Simulation summary

Crystal & System & Method & Remark & Result \\
\hline
amorphous Si₃N₄, surface groups: 4.3 NH₂/nm² + 4.3 NH/nm² & reaction [C8H17O3P]H* + Ru(EtCp)2 → [C8H17O3P]Ru(EtCp)* + EtCpH (Ru(EtCp)2 = bis(ethylcyclopentadienyl)ruthenium) at a full inhibitor layer of octylphosphonic acid (bound by OctPO3H2 + NH2* → PC8H18O3* + NH3; 4.3 per nm²), less one molecule per cell,, 1.16 nm² supercell & optB88-vdW//r2SCAN+rVV10 & not checked against measurements; its edge-sharing tetrahedra may be unusually reactive; one patch of a glass that a learned potential made; the reference layer relaxed to a lower form; the slab has a lower form & energy change of reaction from isolated reactants to adsorbed products 0.67 eV \\
TiN(100) (clean surface) & reaction C2H5O* → C2H5* + O* at a full inhibitor layer of ethanol (bound by EtOH → C2H5O* + ½ H2; 6.7 per nm²), 1.78 nm² supercell & RPBE//r2SCAN+rVV10 & r2SCAN+rVV10 missed its lab check on layers' densities and losses; the products may lie far above their lowest places & reaction energy to the adsorbed products 1.29 eV \\
AlN(0001), with NH2 on three in four of the top Al atoms and NH3 on the rest, carrying the product of N-H* + Mo(NMe2)4 → N-Mo(NMe2)3* + HNMe2 & H2 adsorbed, surface cell area 1.00 nm², p = 10 Pa & transition-state theory on rev-vdW-DF2//r2SCAN+rVV10 & not checked against measurements; its electronic state is in doubt; the polar slab has an unscreened field; the precursor's own reaction is doubtful; the reference surface relaxed to a lower form & common logarithm of the fraction of sites occupied by the intact molecule at equilibrium at 250 °C, disregarding reactions -7.1 \\
bare W(110) & reaction MoCl5 → MoCl4* + Cl* at a full inhibitor layer of butylsilane (bound by SiH3(nBu) → SiC4H11* + ½ H2; 4.7 per nm²), 1.48 nm² cell & r2SCAN+rVV10 & not checked against measurements; other bonds change too; the inhibitors move aside, over an unknown barrier; the top is only an upper limit; the top may be a constrained point on the way into the layer & shift of the transition-state energy by the inhibitor, inhibited less uninhibited surface, each at its best site 6.45 eV \\
distorted cubic TaN(100), bare & reaction Ru(EtCp)(dmpd) → C14H19Ru* + H* (by C-H scission, on the surface's metal atoms; Ru(EtCp)(dmpd) = (2,4-dimethylpentadienyl)(ethylcyclopentadienyl)ruthenium), 1.54 nm² supercell & r2SCAN+rVV10 & this method missed its lab check on barriers; a higher saddle may lie on the way; a structure isn't fully relaxed; crowded by its periodic images; its electronic state is in doubt; other bonds change too; the adsorbed molecule has a nearly broken bond; the ideal slab's distortion is peculiar to this cell & activation energy E_a referenced to the adsorbed state 1.59 eV \\
clean (101̄0) facet of Ru & bis(ethylcyclopentadienyl)ruthenium adsorbed, 0.92 nm² supercell & r2SCAN+rVV10 & crowded by its periodic images; its electronic state is in doubt; r2SCAN+rVV10's magnetism here may be an artefact; the adsorbed molecule has a nearly broken bond & shift in the slab cell's dipole moment caused by adsorption (positive end towards vacuum counted as positive) 0.69 e Å; ΔΦ_ads -1.35 eV; zero-point energy correction to the adsorption energy -0.28 eV; molar entropy of adsorption (harmonic) at 250 °C and 1 bar -189 J/(mol K) \\
W native oxide, modeled as a-WO₃ with 4.1 OH/nm² & MoCl5 adsorbed on a full inhibitor layer of 3-hexyne (bound by hexyne + H* → C6H11*; 2.7 per nm²), less one molecule per cell,, 1.46 nm² supercell & r2SCAN+rVV10 & one patch of a glass that a learned potential made & d_min(Mo_molecule–O_surface) 2.35 Å; z-position of the precursor Mo relative to the top heavy atom of the undisturbed layer -2.0 Å; adsorbate net charge from Bader analysis -0.10 e \\
amorphous Al2O3 with 7.2 F per nm² & reaction RuCp2 → Ru(C5H5)* + C5H5* (RuCp2 = bis(cyclopentadienyl)ruthenium), 1.11 nm² cell & r2SCAN+rVV10 & not checked against measurements; a structure isn't fully relaxed; one patch of a glass that a learned potential made; the slab has a lower form & energy change of reaction from isolated reactants to adsorbed products 1.77 eV \\
hydroxylated monoclinic ZrO₂(1̄11) facet bearing 4.5 bridging OH groups per square nanometer & reaction [C5H7O2]* + Zr(NMe2)4 → NMe2* + [C5H7O2]Zr(NMe2)3* (Zr(NMe2)4 = tetrakis(dimethylamido)zirconium) at a full inhibitor layer of acetylacetone (enol) (bound by Hacac + OH* → C5H7O2* + H2O; 3.0 per nm²), surface cell area 1.33 nm², p = 10 Pa & transition-state theory on r2SCAN+rVV10 & not checked against measurements; a higher saddle may lie on the way; an unconfirmed saddle; with estimated vibrations & log₁₀ of the Arrhenius prefactor for the surface reaction starting from the adsorbed state, in s⁻¹, at 250 °C 6.8; log10 of the rate constant from the adsorbed state in s⁻¹ at 250 °C -16.9 \\
clean (110) facet of Mo & reaction AlCl3 → AlCl2* + Cl* at a full inhibitor layer of butanethiol (bound by BuSH → C4H9S* + ½ H2; 5.9 per nm²), 1.54 nm² supercell & rev-vdW-DF2//r2SCAN+rVV10 & not checked against measurements; other bonds change too; the inhibitors move aside, over an unknown barrier & energy change of reaction from isolated reactants to adsorbed products -0.49 eV \\
H-passivated Ge(100)-2×1 with each dimer atom bonded to one H & reaction Ge-H* + HfCl4 → Ge-HfCl3* + HCl, surface cell area 1.28 nm², p = 10 Pa & transition-state theory on ωB97M-V//r2SCAN+rVV10 & r2SCAN+rVV10 missed its lab check on sticking probabilities; with estimated vibrations & log10 of the net rate per site in s⁻¹ at 150 °C, ignoring competing reactions -12.3; log10 of the net rate per site in s⁻¹ at 250 °C, ignoring competing reactions -9.8; log10 of the net rate per site in s⁻¹ at 350 °C, ignoring competing reactions -8.1; log10 of the net rate per site in s⁻¹ at 450 °C, ignoring competing reactions -6.9 \\
methylated a-SiO₂ representing SiOCH, with surface densities of 2.8 nm⁻² for Si-CH₃ and 1.4 nm⁻² for OH & reaction O-H* + Ru(tmm)(CO)3 → O-Ru(CO)3(tmm·H)* (Ru(tmm)(CO)3 = tricarbonyl(trimethylenemethane)ruthenium) at a full inhibitor layer of (tert-butyl)(dimethylamino)dimethylsilane (bound by SiMe2(tBu)(NMe2) + H* → SiC6H15* + C2H7N; 0.7 per nm²), surface cell area 1.45 nm², p = 10 Pa & transition-state theory on r2SCAN+rVV10 & not checked against measurements; one patch of a glass that a learned potential made; the slab may have a lower form; with estimated vibrations & Arrhenius parameter E_a for the rate constant from the adsorbed state at 250 °C 1.76 eV; log₁₀ of the Arrhenius prefactor for the surface reaction starting from the adsorbed state, in s⁻¹, at 250 °C 13.1; log10 of the rate constant from the adsorbed state in s⁻¹ at 250 °C -3.9; log10 of the rate constant of the reverse reaction in s⁻¹ at 250 °C 4.7; log10 of the site-normalized forward reaction rate in s⁻¹ at 250 °C, treating the reaction as irreversible -12.8 \\
clean (110) facet of Cu & reaction HfCl4 → HfCl3* + Cl* at a full inhibitor layer of (dimethylamino)trimethylsilane (bound by SiMe3(NMe2) → SiC5H14N* + ½ H2; 1.9 per nm²), surface cell area 1.08 nm², p = 10 Pa & transition-state theory on rev-vdW-DF2//r2SCAN+rVV10 & not checked against measurements; from a constrained structure, not a true saddle; the inhibitors move aside, over an unknown barrier; with estimated vibrations & log10 of the rate constant from the adsorbed state in s⁻¹ at 250 °C 7.5 \\
bare β-Mo2N(001) & reaction SiMe3(NMe2) → C5H14NSi* + H* (by C-H scission, on the surface's metal atoms; SiMe3(NMe2) = (dimethylamino)trimethylsilane), 1.44 nm² cell & r2SCAN+rVV10 & r2SCAN+rVV10's magnetism here may be an artefact; the slab has a lower form & transition-state Bader charge of the reacting Mo atom 0.83 e; transition-state Bader charge of the reacting C atom -1.04 e; transition-state Bader charge of the reacting H atom -0.11 e \\
OH-terminated 4H-SiC(0001) (one OH per surface Si atom) & reaction O-H* + RuCp2 → O-Ru(C5H5)* + CpH (RuCp2 = bis(cyclopentadienyl)ruthenium), 0.98 nm² supercell & ωB97M-V//r2SCAN+rVV10 & not checked against measurements; on the hexagonally stacked one of this polytype's two terraces & energy change of reaction from isolated reactants to adsorbed products 1.11 eV; ΔE_rxn (separated reactants → separated products) 1.54 eV; by-product desorption energy 0.43 eV \\
pristine amorphous HfO₂ & tricarbonyl(2,3-dimethylbutadiene)ruthenium adsorbed, surface cell area 1.19 nm², p = 10 Pa & transition-state theory on r2SCAN+rVV10 & one patch of a glass that a learned potential made & common logarithm of the fraction of sites occupied by the intact molecule at equilibrium at 250 °C, disregarding reactions -2.5 \\
bare TiN(100) versus amorphous SiO₂ with 4.1 OH per nm² & initial uptake of dicarbonyl(cyclopentadienyl)(ethyl)ruthenium with no inhibitor, gas-phase precursor at a pressure of 10 Pa & transition-state theory on optB88-vdW//r2SCAN+rVV10 (no better than guessing on published processes) & r2SCAN+rVV10 missed its lab check on sticking probabilities; first steps on ideal surfaces, not a film's selectivity; one patch of a glass that a learned potential made; the limits are for a further step that takes 1 s or no time; the slab has a lower form; this approach missed its lab check on selectivity; uptake on SiO2 is rough; uptake on TiN(100) may be too high & lower-bound estimate of the decadic logarithm of the uptake-rate ratio of TiN(100) to SiO₂ at 150 °C 2.0; upper end of the estimated range of log10 of the TiN(100)-to-SiO₂ uptake rate ratio at 150 °C 3.1 \\
amorphous Ta2O5 with 4.7 OH per nm² & reaction MoCl5 → MoCl4* + Cl* at a full inhibitor layer of acetylacetone (enol) (bound by Hacac + OH* → C5H7O2* + H2O; 3.1 per nm²), less one molecule per cell,, 1.27 nm² cell, gas at 10 Pa & transition-state theory on r2SCAN+rVV10 & not checked against measurements; a product has no bond to the surface, and might desorb; from a constrained structure, not a true saddle; one patch of a glass that a learned potential made; other bonds change too; the product can fall back, so it assumes a further step that takes 1 s; the reference layer relaxed to a lower form; the slab has a lower form; with estimated vibrations & log10 of the net rate per site in s⁻¹ at 400 °C, ignoring competing reactions 1.2; log10 of the net rate per site in s⁻¹ at 550 °C, ignoring competing reactions -1.5 \\
Mo native oxide, modeled as a-MoO₃ with 4.1 OH/nm² & bis(ethylcyclopentadienyl)ruthenium adsorbed on a full inhibitor layer of (dimethylamino)trimethylsilane (bound by SiMe3(NMe2) + H* → SiC3H9* + C2H7N; 2.7 per nm²), less one molecule per cell,, 1.46 nm² supercell & HSE06-D3(BJ)//r2SCAN+rVV10 & not checked against measurements; one patch of a glass that a learned potential made & ΔE_ads for the molecularly adsorbed state (negative = stable) -1.09 eV \\
(2×1)-reconstructed Si₀.₅Ge₀.₅(100) with each dimer atom capped by one Cl & GeCl4 adsorbed, 1.22 nm² supercell & rev-vdW-DF2//r2SCAN+rVV10 & not checked against measurements; one random arrangement of the alloy & ΔE_ads for the molecularly adsorbed state (negative = stable) -0.27 eV \\
Ge(100)-(2×1), with one H on each dimer atom versus amorphous SiO2 with 4.1 OH per nm² & initial uptake of SiCl4 with no inhibitor, precursor at 10 Pa & transition-state theory on rev-vdW-DF2//r2SCAN+rVV10 (no better than guessing on published processes) & this method missed its lab check on sticking probabilities; first steps on ideal surfaces, not a film's selectivity; one patch of a glass that a learned potential made; the limits are for a further step that takes 1 s or no time; the reference surface relaxed to a lower form; the slab has a lower form; this approach missed its lab check on selectivity & lower limit of log₁₀[r_uptake(H-terminated Ge)/r_uptake(SiO₂)] at 400 °C -4.4; lower limit of log₁₀[r_uptake(H-terminated Ge)/r_uptake(SiO₂)] at 500 °C -3.7; lower limit of log₁₀[r_uptake(H-terminated Ge)/r_uptake(SiO₂)] at 600 °C -3.2; upper bound on log10 of the ratio of the uptake rate on H-terminated Ge to that on SiO₂ at 400 °C -2.7; upper bound on log10 of the ratio of the uptake rate on H-terminated Ge to that on SiO₂ at 500 °C -2.2; upper bound on log10 of the ratio of the uptake rate on H-terminated Ge to that on SiO₂ at 600 °C -1.9 \\
model Ru native oxide: disordered RuO₂ overlayer on Ru(0001), 3.8 OH per nm² & pentakis(dimethylamido)tantalum adsorbed, 1.57 nm² supercell & transition-state theory on r2SCAN+rVV10 & not checked against measurements; one patch of a glass that a learned potential made & molecular desorption activation energy from the local Arrhenius slope at 250 °C 2.37 eV; log₁₀ of the Arrhenius prefactor for desorption of the intact molecule, in s⁻¹, at 250 °C 21.3; log10(k_des/s⁻¹) for molecular desorption at 150 °C -6.9; log10(k_des/s⁻¹) for molecular desorption at 250 °C -1.5; log10(k_des/s⁻¹) for molecular desorption at 350 °C 2.2; log10(k_des/s⁻¹) for molecular desorption at 450 °C 4.8 \\
bare Rh(111) & reaction HfCl4 → HfCl3* + Cl* at a full inhibitor layer of (dimethylamino)trimethylsilane (bound by SiMe3(NMe2) → SiC5H14N* + ½ H2; 2.0 per nm²), less one molecule per cell,, 0.99 nm² cell, gas at 10 Pa & transition-state theory on rev-vdW-DF2//r2SCAN+rVV10 & not checked against measurements; its electronic state is in doubt; r2SCAN+rVV10's magnetism here may be an artefact; the product can fall back, so it assumes a further step that takes 1 s; with estimated vibrations & log10 of the net rate per site in s⁻¹ at 150 °C, ignoring competing reactions 3.9; log10 of the net rate per site in s⁻¹ at 250 °C, ignoring competing reactions 3.5; log10 of the net rate per site in s⁻¹ at 350 °C, ignoring competing reactions 3.1 \\
OH- and H-passivated Si(100)-(2×1) with one of each on every dimer and the OH groups lined up on a single side of the row & bis(cyclopentadienyl)ruthenium adsorbed, 1.18 nm² supercell & HSE06-D3(BJ)//r2SCAN+rVV10 & not checked against measurements & ΔE_ads for the molecularly adsorbed state (negative = stable) -0.88 eV \\